r2SCAN meta-GGA predicts that AlIrSi [P4/nmm] has an average volume per atom of 15.2 Å³/atom. r2SCAN meta-GGA predicts that Nb₂Hf₂BC₃ [P4/mmm] has an average volume per atom of 12.1 Å³/atom.